First-principles data

We ran HSE06 on TaTi2Cr3P3 (No. 38) (remark: doubtful: it includes the strain energy of another functional's geometry) and found that its energy relative to the composition-weighted average of TaCrP and TiCrP in their P-62m forms is -39.79 meV per atom.